Computed values

| Formula | Symmetry | Functional | Result |
|---|---|---|---|
| VNiAs2 | Pnma | DFT-r2SCAN | V-3d N(EF) per eV per V atom 0.81; Ni-3d N(EF) per eV per Ni atom 0.40; As-4s N(EF) per eV per As atom 0.023; As-4p N(EF) per eV per As atom 0.17 |
| Mn2Ni3P | R-3m | DFT-r2SCAN | Mn-3d N(EF) per eV per Mn atom 0.40; Ni-3d N(EF) per eV per Ni atom 0.58; P-3p N(EF) per eV per P atom 0.33 |
| MnAuAl2 | P4/mmm | DFT-r2SCAN | Mn-3d N(EF) per eV per Mn atom 0.56; Au-5d N(EF) per eV per Au atom 0.060; Al-3p N(EF) per eV per Al atom 0.21 |
| Rb2TaPo3O12 | R-3m | DFT-r2SCAN | Ta-5d N(EF) per eV per Ta atom 0.13; Po-6p N(EF) per eV per Po atom 0.021; O-2p N(EF) per eV per O atom 0.18 |
| Zr2TiAgN | P4/mmm | DFT-r2SCAN | Zr-4d N(EF) per eV per Zr atom 0.60; Ti-3d N(EF) per eV per Ti atom 0.64; Ag-4d N(EF) per eV per Ag atom 0.086; N-2p N(EF) per eV per N atom 0.035 |
| La3RhGe | Pnma | DFT-r2SCAN | La-5d N(EF) per eV per La atom 0.92; La-4f N(EF) per eV per La atom 0.092; Rh-4d N(EF) per eV per Rh atom 0.21; Ge-4s N(EF) per eV per Ge atom 0.021; Ge-4p N(EF) per eV per Ge atom 0.35 |
| Mg3In | I4/mmm | DFT-r2SCAN | In-5s N(EF) per eV per In atom 0.062; In-5p N(EF) per eV per In atom 0.54 |
| Pd4Cu3Si | I4/mmm | DFT-r2SCAN | Pd-4d N(EF) per eV per Pd atom 0.22; Cu-3d N(EF) per eV per Cu atom 0.11; Si-3p N(EF) per eV per Si atom 0.46 |
| Zr2SbP | P63/mmc | DFT-r2SCAN | Zr-4d N(EF) per eV per Zr atom 0.44; Sb-5s N(EF) per eV per Sb atom 0.006; Sb-5p N(EF) per eV per Sb atom 0.041; P-3p N(EF) per eV per P atom 0.023 |
| YMgPt2P2 | P63/mmc | DFT-r2SCAN | Y-4d N(EF) per eV per Y atom 0.28; Pt-5d N(EF) per eV per Pt atom 0.28; P-3p N(EF) per eV per P atom 0.36 |
| Sc3NiZn8 | R3m | DFT-r2SCAN | Sc-3d N(EF) per eV per Sc atom 1.13; Ni-3d N(EF) per eV per Ni atom 0.45; Zn-3d N(EF) per eV per Zn atom 0.013 |
| La2MgAl | Fm-3m | DFT-r2SCAN | La-5d N(EF) per eV per La atom 1.06; La-4f N(EF) per eV per La atom 0.095; Al-3p N(EF) per eV per Al atom 0.25 |
| TaCrCo | Imma | DFT-r2SCAN | Ta-5d N(EF) per eV per Ta atom 0.89; Cr-3d N(EF) per eV per Cr atom 0.85; Co-3d N(EF) per eV per Co atom 0.74 |
| Zr2TlC MAX phase | - | DFT-r2SCAN | Zr-4d N(EF) per eV per Zr atom 0.42; Tl-6s N(EF) per eV per Tl atom 0.033; Tl-6p N(EF) per eV per Tl atom 0.16; C-2p N(EF) per eV per C atom 0.036 |
| V2WRh9 | P4/mmm | DFT-r2SCAN | V-3d N(EF) per eV per V atom 0.66; W-5d N(EF) per eV per W atom 0.37; Rh-4d N(EF) per eV per Rh atom 0.47 |
| La4Bi2TeSe | P2/m | r2SCAN+rVV10 | Se-4p N(EF) per eV per Se atom 0.047 |
| Pa2AmO6 | P-3m1 | DFT-r2SCAN | Pa-6d N(EF) per eV per Pa atom 0.049; Pa-5f N(EF) per eV per Pa atom 1.24; Am-6d N(EF) per eV per Am atom 0.029; Am-5f N(EF) per eV per Am atom 1.58; O-2p N(EF) per eV per O atom 0.033 |
| Ti2TaNb8 | C2/m | DFT-r2SCAN | Ti-3d N(EF) per eV per Ti atom 1.65; Ta-5d N(EF) per eV per Ta atom 0.96; Nb-4d N(EF) per eV per Nb atom 1.17 |
| PdSnAs | P21/c | DFT-r2SCAN | Pd-4d N(EF) per eV per Pd atom 0.10; Sn-5s N(EF) per eV per Sn atom 0.038; Sn-5p N(EF) per eV per Sn atom 0.12; As-4s N(EF) per eV per As atom 0.018; As-4p N(EF) per eV per As atom 0.21 |
| Ca2Ir2GaGe3 | Cm | DFT-r2SCAN | Ca-3d N(EF) per eV per Ca atom 0.28; Ir-5d N(EF) per eV per Ir atom 0.42; Ga-4s N(EF) per eV per Ga atom 0.041; Ga-4p N(EF) per eV per Ga atom 0.29; Ge-4s N(EF) per eV per Ge atom 0.036; Ge-4p N(EF) per eV per Ge atom 0.32 |
| SrRh3Ge2 | Imma | DFT-r2SCAN | Sr-4d N(EF) per eV per Sr atom 0.13; Rh-4d N(EF) per eV per Rh atom 0.41; Ge-4s N(EF) per eV per Ge atom 0.028; Ge-4p N(EF) per eV per Ge atom 0.27 |
| Pd2Au3 | Cmcm | DFT-r2SCAN | Pd-4d N(EF) per eV per Pd atom 0.32; Au-5d N(EF) per eV per Au atom 0.077 |
| YGaGe | Cc | DFT-r2SCAN | Y-4d N(EF) per eV per Y atom 0.15; Ga-4s N(EF) per eV per Ga atom 0.026; Ga-4p N(EF) per eV per Ga atom 0.058; Ge-4s N(EF) per eV per Ge atom 0.023; Ge-4p N(EF) per eV per Ge atom 0.047 |
| CoRhPd2As2 | P-4m2 | DFT-r2SCAN | Co-3d N(EF) per eV per Co atom 0.24; Rh-4d N(EF) per eV per Rh atom 0.10; Pd-4d N(EF) per eV per Pd atom 0.14; As-4s N(EF) per eV per As atom 0.025; As-4p N(EF) per eV per As atom 0.11 |